First-principles data

* tetragonal Ta2NbAl2 (space group P4/mbm): r²SCAN Ta 5d electron count per atom (filled states) 4.1, occupied Ta 5d band centre relative to E_F -1.94 eV, Nb 4d electron count per atom (filled states) 4.2, occupied Nb 4d band centre relative to E_F -1.75 eV, Al 3p electron count per atom (filled states) 2.3, occupied Al 3p band centre relative to E_F -2.90 eV